r2SCAN predicts that an In atom (bonded to 5 O; 2.57 Å from the defect) at interstitial H (charge +1; as a hydroxyl; nearest metals Ga at 2.4 Å, In at 2.6 Å, In at 2.6 Å, Zn at 2.7 Å and Zn at 2.9 Å) in a-In–Ga–Zn–O with cation ratio In:Ga:Zn = 1:3:6 (remark: not checked against measurements; a learned potential made the glass; without the cell's charged background, about 0.2 eV higher per unit of positive charge; with the core hole its sign may differ) has an initial-state In 1s binding energy relative to the average for indium in the defect-free film of 0.19 eV and an initial-state In 1s core-level shift (CLS) from the same atom's binding energy in the pristine structure of 0.41 eV.